DFT results

InGaO₃ II, In-site Rh, 1 in 6 | PBEsol | substitutional energy: 2.21 eV